At the LDA+U level, Mg2CdZnTe4 (space group P-4m2) shows a Debye temperature Θ_D from the average sound velocity of 186.3 K. At the PBEsol level, monoclinic CaGe4O9 (space group #5) shows a Debye temperature Θ_D from the average sound velocity of 444.6 K. According to PBEsol, tetragonal ordered Sn0.25Ge0.5Si0.25Se2 (space group #81) has a Debye temperature Θ_D from the average sound velocity of 167.3 K. According to HSE06, orthorhombic Mo5Nb (space group #65) has a Debye temperature Θ_D from the average sound velocity of 479.9 K. At the PBEsol level, monoclinic Au2Y2SO3 (space group #6) shows a Debye temperature Θ_D from the average sound velocity of 221.3 K. At the PBEsol level, tetragonal GaRu2P (space group #123) shows a Debye temperature Θ_D from the average sound velocity of 451.9 K. According to LDA, rhombohedral Al3RhS6 (space group #148) has a Debye temperature Θ_D from the average sound velocity of 487.7 K. According to PBEsol, Ta2Al3Pb (space group Fmmm) has a Debye temperature Θ_D from the average sound velocity of 271.8 K. According to LDA, trigonal KRb2At3 (space group #164) has a Debye temperature Θ_D from the average sound velocity of 103.8 K. At the PBEsol level, monoclinic Li4HCl2Br (space group #10) shows a Debye temperature Θ_D from the average sound velocity of 367.1 K. At the HSE06 level, SrAuZnGa (space group R3m) shows a Debye temperature Θ_D from the average sound velocity of 206.6 K. According to SG4, orthorhombic CuLuBaSe3 (space group #63) has a Debye temperature Θ_D from the average sound velocity of 235.7 K.